Compound  Space group  System  Theory  Remark  ΔEB(N 1s) relative to the perfect crystal (initial state, mean of 3 atoms 2.2 Å from the defect centre) [eV]  Initial-state shift in N 1s core-electron binding energy (ΔCEBE) from its perfect-crystal value, for a single atom 3.0 Å from the defect center [eV]  Initial-state shift in N 1s core-electron binding energy (ΔCEBE) from its perfect-crystal value, for a single atom 5.4 Å from the defect center [eV]
wurtzite AlN  P63mc  Be on Al's site next to S on N's site, charge 0  DFT (r2SCAN)  such values missed their lab check  -0.39  -0.12  0.24